First-principles data

Within r²SCAN, Ba2Pd2Ga (space group Fdd2) is found to have an orbital-resolved DOS at E$_{F}$ for Ba 5d (eV⁻¹ per Ba atom) of 0.52, an orbital-resolved DOS at E$_{F}$ for Pd 4d (eV⁻¹ per Pd atom) of 0.29, an orbital-resolved DOS at E$_{F}$ for Ga 4s (eV⁻¹ per Ga atom) of 0.037 and an orbital-resolved DOS at E$_{F}$ for Ga 4p (eV⁻¹ per Ga atom) of 1.18.
Within r²SCAN, tetragonal In$_{9}$ScY$_{2}$ (space group P4/mmm) is found to have an orbital-resolved DOS at E$_{F}$ for Y 4d (eV⁻¹ per Y atom) of 0.53, an orbital-resolved DOS at E$_{F}$ for Sc 3d (eV⁻¹ per Sc atom) of 0.72, an orbital-resolved DOS at E$_{F}$ for In 5s (eV⁻¹ per In atom) of 0.13 and an orbital-resolved DOS at E$_{F}$ for In 5p (eV⁻¹ per In atom) of 0.27.
AcC2 (space group I4/mmm) was studied in r²SCAN, where its orbital-resolved DOS at E$_{F}$ for Ac 6d (eV⁻¹ per Ac atom) equals 0.51, its orbital-resolved DOS at E$_{F}$ for Ac 5f (eV⁻¹ per Ac atom) equals 0.11 and its orbital-resolved DOS at E$_{F}$ for C 2p (eV⁻¹ per C atom) equals 0.16.
Within r²SCAN, Hf2SnP (space group R3m) is found to have an orbital-resolved DOS at E$_{F}$ for Hf 5d (eV⁻¹ per Hf atom) of 0.51, an orbital-resolved DOS at E$_{F}$ for Sn 5s (eV⁻¹ per Sn atom) of 0.012, an orbital-resolved DOS at E$_{F}$ for Sn 5p (eV⁻¹ per Sn atom) of 0.28 and an orbital-resolved DOS at E$_{F}$ for P 3p (eV⁻¹ per P atom) of 0.043.
monoclinic O$_{6}$Sc$_{3}$Zr (space group P2$_{1}$/m) was studied in r²SCAN, where its orbital-resolved DOS at E$_{F}$ for Sc 3d (eV⁻¹ per Sc atom) equals 0.072, its orbital-resolved DOS at E$_{F}$ for Zr 4d (eV⁻¹ per Zr atom) equals 0.31 and its orbital-resolved DOS at E$_{F}$ for O 2p (eV⁻¹ per O atom) equals 0.012.
rhombohedral B$_{2}$PdPt$_{6}$Sr$_{3}$ (space group R-3m) was studied in r²SCAN, where its orbital-resolved DOS at E$_{F}$ for Sr 4d (eV⁻¹ per Sr atom) equals 0.16, its orbital-resolved DOS at E$_{F}$ for Pd 4d (eV⁻¹ per Pd atom) equals 0.11, its orbital-resolved DOS at E$_{F}$ for Pt 5d (eV⁻¹ per Pt atom) equals 0.094 and its orbital-resolved DOS at E$_{F}$ for B 2p (eV⁻¹ per B atom) equals 0.17.
Within r²SCAN, orthorhombic Ru$_{2}$Sc$_{8}$Sn (space group Imm2) is found to have an orbital-resolved DOS at E$_{F}$ for Sc 3d (eV⁻¹ per Sc atom) of 0.55, an orbital-resolved DOS at E$_{F}$ for Ru 4d (eV⁻¹ per Ru atom) of 0.16, an orbital-resolved DOS at E$_{F}$ for Sn 5s (eV⁻¹ per Sn atom) of 0.015 and an orbital-resolved DOS at E$_{F}$ for Sn 5p (eV⁻¹ per Sn atom) of 0.11.
orthorhombic Ba$_{2}$Ca$_{7}$Sr (space group Cmmm) was studied in r²SCAN, where its orbital-resolved DOS at E$_{F}$ for Ba 5d (eV⁻¹ per Ba atom) equals 0.89, its orbital-resolved DOS at E$_{F}$ for Sr 4d (eV⁻¹ per Sr atom) equals 0.73 and its orbital-resolved DOS at E$_{F}$ for Ca 3d (eV⁻¹ per Ca atom) equals 0.48.
orthorhombic Co$_{2}$Sb$_{2}$ScTi (space group Pmn2$_{1}$) was studied in r²SCAN, where its orbital-resolved DOS at E$_{F}$ for Sc 3d (eV⁻¹ per Sc atom) equals 1.12, its orbital-resolved DOS at E$_{F}$ for Ti 3d (eV⁻¹ per Ti atom) equals 1.11, its orbital-resolved DOS at E$_{F}$ for Co 3d (eV⁻¹ per Co atom) equals 1.24, its orbital-resolved DOS at E$_{F}$ for Sb 5s (eV⁻¹ per Sb atom) equals 0.010 and its orbital-resolved DOS at E$_{F}$ for Sb 5p (eV⁻¹ per Sb atom) equals 0.40.
Within r²SCAN, rhombohedral Ni$_{9}$ScSr$_{2}$ (space group R-3m) is found to have an orbital-resolved DOS at E$_{F}$ for Sr 4d (eV⁻¹ per Sr atom) of 0.23, an orbital-resolved DOS at E$_{F}$ for Sc 3d (eV⁻¹ per Sc atom) of 0.31 and an orbital-resolved DOS at E$_{F}$ for Ni 3d (eV⁻¹ per Ni atom) of 0.62.
hexagonal Al$_{12}$Ca$_{2}$Pd$_{7}$ (space group P-6) was studied in r²SCAN, where its orbital-resolved DOS at E$_{F}$ for Ca 3d (eV⁻¹ per Ca atom) equals 0.36, its orbital-resolved DOS at E$_{F}$ for Pd 4d (eV⁻¹ per Pd atom) equals 0.16 and its orbital-resolved DOS at E$_{F}$ for Al 3p (eV⁻¹ per Al atom) equals 0.36.
Within r²SCAN, rhombohedral Ca$_{2}$IrZn$_{3}$ (space group R-3m) is found to have an orbital-resolved DOS at E$_{F}$ for Ca 3d (eV⁻¹ per Ca atom) of 0.67, an orbital-resolved DOS at E$_{F}$ for Ir 5d (eV⁻¹ per Ir atom) of 0.59 and an orbital-resolved DOS at E$_{F}$ for Zn 3d (eV⁻¹ per Zn atom) of 0.011.